1. Cr2S3 (P-3): HSE06 theoretical E_gap 1.38 eV [expt.: Cr2S3 (phase not stated): band gap = 0.9 eV]